Calculated properties

At the r2SCAN on HSE06 geometries level, the complex formed by an interstitial C atom and In at a substitutional site (Cᵢ–In_Si) in diamond cubic silicon (charge 0, spin 1/2, about Cs symmetry, nucleus: Si with 1 C at 1.83 Å, 3 Si at 2.33 to 2.48 Å and 1 In at 2.74 Å, 1.83 Å from the atom with the most spin) (remark: sensitive to the k-mesh) shows an atomic spin population (Voronoi partitioning) of 0.006 electrons.
At the PBEsol on HSE06 geometries level, Ti on Si's site next to a vacancy of C in 4H-SiC (P63mc) (4H polytype, charge +1, spin 1/2, on the hexagonal site of C and the quasi-cubic site of Si, about Cs symmetry, nucleus: Si with 3 C at 1.85 to 1.88 Å, 3.0 Å from the atom with the most spin, mean of 2 alike) shows an atomic spin population (Voronoi partitioning) of 0.064 electrons.